| Crystal | Case | Method | Result |
|---|---|---|---|
| TS1 for Si–Ge bond cleavage in SiH(GeH3)(SiH3)-GeH3 (SiGe cluster model) by aqueous HF2⁻ | 3 further explicit waters, etchant at 1 mol/L, associative path; at this point: Si-F forms | ωB97M-V/SMD//B3LYP-D4 | Wiberg bond index of the Si–Ge bond to the leaving group 0.97; IAO-derived charge of the silicon center 0.33 e; intrinsic atomic orbital (IAO) charge of the departing germanium 0.21 e; Wiberg bond order of the Si–F bond being formed 0.19 |
| TS3 for Si–Ge bond cleavage in SiH(GeH3)(SiH3)-GeH3 (SiGe cluster model) by aqueous HF2⁻ | 3 further explicit waters, etchant at 1 mol/L, associative path; at this point: 2 H transfers | ωB97M-V/SMD//B3LYP-D4 | Wiberg bond index of the Si–Ge bond to the leaving group 0.03; IAO-derived charge of the silicon center 0.74 e; intrinsic atomic orbital (IAO) charge of the departing germanium -0.14 e |
| the first transition state in the aqueous oxidation of the Si-Ge bond of Si(OSiH3)3-GeH3 (a cluster model of SiGe under its native oxide) by peracetic acid | 3 further explicit waters, etchant at 1 mol/L, multistep oxidation; at this point: Si-O forms and H transfer | ωB97M-V/SMD//B3LYP-D4 | Wiberg bond index of the Si–Ge bond to the leaving group 0.89; IAO-derived charge of the silicon center 1.50 e; intrinsic atomic orbital (IAO) charge of the departing germanium 0.17 e; Wiberg bond order of the Si–O bond being formed 0.27 |
| the first intermediate in the aqueous cleavage of the Si-Ge bond of SiH(SiH3)2-GeH3 (a cluster model of SiGe) by OH⁻ | 3 further explicit waters, etchant at 1 mol/L, associative path; at this point: adduct | ωB97M-V/SMD//B3LYP-D4 | Wiberg bond index of the Si–Ge bond to the leaving group 0.41; IAO-derived charge of the silicon center 0.52 e; intrinsic atomic orbital (IAO) charge of the departing germanium -0.20 e; Wiberg index of the Si–O bond just formed 0.51 |